Calculated properties

enargite-type Cu3S4Sb, silicon incorporated on the sulfur sublattice (site 3 of 3), on 1 of 16 sublattice sites by r2SCAN → density of states within about 0.4 eV of the Fermi level 0.354 states/eV per atom
Sn2TiV5 (P-4m2), aluminum incorporated on the tin sublattice, on 1 of 8 sublattice sites by r2SCAN → density of states within about 0.4 eV of the Fermi level 1.302 states/eV per atom
Ta2W, (110)-oriented film, ≈9-Å-thick layer, film plane {611} in the underlying cubic frame, outermost W exchanged for Nb by WC → work function 3.58 eV
HfIn2Nb3 (P1) by MACE-MPA-0 (machine-learned potential) (remark: doubtful: the cell and its end members may not have kept one structure) → energy of mixing from Nb2In and Hf2In in the Cmcm structure 8.765 meV/atom
AsBaP2 (P-1) by TPSS (remark: doubtful: it includes the strain energy of another functional's geometry) → energy of mixing from BaP3 and BaAs3 in the C2/m structure 14.90 meV/atom
ZrPdIn2 (Cmcm), (110) surface, 8.1 Å film by PBEsol → work function 3.52 eV
Ta2Co6B (Fm-3m), (111) surface, 4.2 Å film by PBEsol+SOC → net moment 0.32 μB/atom
MoW2FeS4 (P-1) by MACE-MPA-0 (machine-learned potential) → bulk modulus 93 GPa
AlIr2Mo(110) surface (P4/mmm), 6.0 Å thick layer by PBEsol → work function 4.90 eV
C3Hf2Ta2 (R3m), neutral tantalum antisite on the hafnium site (3-fold site), 28-atom host supercell by PBEsol (remark: doubtful: the average over energy may be far from the value at the Fermi level itself, and can even change the other way) → density of states within about 0.4 eV of the Fermi level 0.421 states/eV per atom
AlInP2 (Cm), arsenic incorporated on the phosphorus sublattice (site 1 of 6), on 1 of 18 sublattice sites by DSH → computed widest gap near the Fermi level 2.394 eV, computed gap between filled and empty levels 2.394 eV; vs experiment: Al0.5In0.5P (alloy, F-43m): smallest direct gap 2.61 eV (film, 6e+17 carriers per cm³, p-type cladding layer in laser structure, photoreflectance)
AlAsInP(100) surface (Pmn21), 4.1 Å thick layer by HSE06@PBE → computed band gap 2.57 eV
Ag2AsS4Tl(001) surface (I222), 12.1 Å thick layer by r2SCAN → electron affinity 4.12 eV
CsKSeF6 (P312), neutral Se interstitial, 27-atom cell by HSE06 → computed widest gap near the Fermi level 3.064 eV, computed gap between filled and empty levels 1.841 eV, net spin moment of the cell 2 μB, largest spin moment on one atom 1.126 μB
Ba3O9Ti2Zr (P-3m1), neutral barium vacancy defect (site 1 of 2), relative to the pure elements, supercell of 30 atoms by r2SCAN → defect formation energy 9.73 eV
Cl3CsMn (Pm-3m), neutral oxygen interstitial, relative to the pure elements, supercell of 30 atoms by LDA (remark: doubtful: it includes the strain energy of another functional's geometry) → defect formation energy 0.36 eV
BaGe2NiRu (I-4m2) by PBEsol → elastic constant C33 69.36 GPa, elastic constant C44 52.36 GPa, Poisson's ratio (Hill average) 0.260, longitudinal speed of sound in a polycrystal 4.139 km/s, transverse speed of sound in a polycrystal 2.357 km/s, elastic Debye temperature 287.6 K
Cu2Sc3Zn (P4/mmm), palladium incorporated on the copper sublattice, doped with 25% palladium by AM05 → density of states within about 0.4 eV of the Fermi level 0.826 states/eV per atom
AuCo2Pd9 (P4/mmm), nickel incorporated on the cobalt sublattice, on 1 of 8 sublattice sites by MS0 → density of states within about 0.4 eV of the Fermi level 0.836 states/eV per atom, spin polarisation near the Fermi level -21.80 %, net spin moment of the cell 26.85 μB, largest spin moment on one atom 2.366 μB
BeCdSe2 (I-42d) by LDA → computed widest gap near the Fermi level 1.571 eV, computed gap between filled and empty levels 1.571 eV
CsCl2 (P-1), neutral Cs vacancy, 30-atom cell by HISS → computed widest gap near the Fermi level 2.079 eV, net spin moment of the cell 1 μB, largest spin moment on one atom 0.398 μB
C15 ZrCo2 (Fd-3m), neutral Co vacancy, 24-atom cell by WC → density of states within about 0.4 eV of the Fermi level 1.321 states/eV per atom
AgCu4 (P4/nmm), (001) surface, 17.1 Å film by PBEsol → surface energy 1.05 J/m2
CrRbSe2 (R-3m) by r2SCAN+rVV10 → largest spin moment on one atom 3.122 μB
MgVN2 (R-3m), (10-10) surface, 5.0 Å film by mBEEF → density of states within about 0.2 eV of the Fermi level 0.169 states/eV per atom, spin polarisation near the Fermi level 29.28 %, largest spin moment on one atom 1.388 μB
AlAs2Zr6(10-10) surface (P-62m), 12.7 Å thick layer by r2SCAN → density of states within about 0.2 eV of the Fermi level 0.900 states/eV per atom
C2NbTi(110) surface (P4/mmm), 8.8 Å thick layer by rev-vdW-DF2 (remark: doubtful: it includes the strain energy of another functional's geometry) → surface energy 1.80 J/m2
WZn3Zr4(110) surface (P4/mmm), 7.1 Å thick layer by HSE06 → computed band gap 0.00 eV
GeO6Pd2 (C2/m), two-dimensional crystal, 2-layer slab by SevenNet-0+D3(BJ) (machine-learned potential) → cleavage energy 0.24 J/m2
CuAgCdI4 (C2) by PET-OMat-S (machine-learned potential) → volume 37.2 Å³/atom
B2TiW (Amm2), neutral titanium antisite on the tungsten site, 28-atom host supercell by r2SCAN → density of states within about 0.4 eV of the Fermi level 0.218 states/eV per atom
Ni3Au4 (I4/mmm), Ga substituting for Au (13-fold site), 1 in 20 by r2SCAN → substitution energy -0.63 eV